Computed values

r2SCAN+rVV10 gives the BeO2H2(001)/AgLaOS(001) interface an interfacial dipole shift of -0.519 eV.

r2SCAN+rVV10 gives the AlTi4N3(0001)/Te4O9(0001) interface an interfacial dipole shift of 0.0158 eV.

r2SCAN+rVV10 gives the Tl2PtCl6(110)/SiO2(100) [P4_12_12] interface an interfacial dipole shift of 0.319 eV.